Task: estimate the r2SCAN+rVV10 result for Ta$_{2}$AlCS$_{2}$ (P6$_{3}$/mmc, #194).
Answer: density ρ 8.85 g/cm3, E$_{hull}$ (compound itself excluded from the hull) 268 meV atom⁻¹, cohesive energy of the solid 6.47 eV per atom and N(E$_{F}$) 0.30 per eV per atom

Task: estimate the r2SCAN meta-GGA result for RuZn$_{5}$Mg$_{10}$F$_{32}$ (Pmmm, #47).
Answer: density ρ 3.95 g/cm3, E$_{hull}$ (compound itself excluded from the hull) 29 meV atom⁻¹ and cohesive energy of the solid 4.51 eV per atom

Task: estimate the r2SCAN meta-GGA result for CsSc2SbTe2 (P-3m1).
Answer: density ρ 5.13 g/cm3 and cohesive energy of the solid 3.98 eV per atom

Task: estimate the r2SCAN meta-GGA result for InMo$_{2}$Ti (P4/nmm, #129).
Answer: density ρ 8.24 g/cm3, E$_{hull}$ (compound itself excluded from the hull) 115 meV atom⁻¹, cohesive energy of the solid 4.66 eV per atom and N(E$_{F}$) 0.64 per eV per atom

Q: What does r2SCAN meta-GGA give for Ta$_{16}$Ca$_{8}$O$_{31}$ (Cm, #8)?
A: The density ρ is 8.83 g/cm3, the E$_{hull}$ (compound itself excluded from the hull) is 62 meV atom⁻¹ and the cohesive energy of the solid is 7.04 eV per atom.

Task: estimate the r2SCAN meta-GGA result for IrPd2Al2Bi (I4/mmm).
Answer: density ρ 10.75 g/cm3, cohesive energy of the solid 4.86 eV per atom and N(E$_{F}$) 0.257 per eV per atom

Task: estimate the r2SCAN meta-GGA result for L12 Pd$_{3}$Fe.
Answer: density ρ 10.83 g/cm3, E$_{hull}$ (compound itself excluded from the hull) 2 meV atom⁻¹, cohesive energy of the solid 4.40 eV per atom and N(E$_{F}$) 0.46 per eV per atom

Q: What does r2SCAN meta-GGA give for Cr$_{2}$Te$_{3}$O$_{9}$ (P$\bar{3}$c1, #165)?
A: The density ρ is 4.69 g/cm3, the E$_{hull}$ (compound itself excluded from the hull) is 112 meV atom⁻¹ and the cohesive energy of the solid is 4.25 eV per atom.